First-principles data

rhombohedral SnCdPb₂Te₄ (R3m, no. 160) was studied in r2SCAN meta-GGA, where its formation energy equals -0.41 eV per atom.
tetragonal Ir₂NbTiCa (I4̄m2, no. 119) was studied in r²SCAN-L, where its formation energy equals -0.66 eV per atom.
Within DFT (PBEsol), trigonal Zn₇CdS₅Se₃ (P3m1, no. 156) is found to have a formation energy of -0.73 eV per atom.
Within DFT (PBEsol), hcp Ni (P6₃/mmc, no. 194) (+4.5% shear strain between [1-100] and [11-20]) is found to have a lowest q = 0 optical phonon frequency ν_opt (minus sign if imaginary) of 137.4 cm-1.